[r2SCAN+SOC] Bi₃Sb [#225] (remark: doubtful: it includes the strain energy of another functional's geometry): mixing energy relative to Sb and Bi in the Im-3m structure = 1.808 meV per atom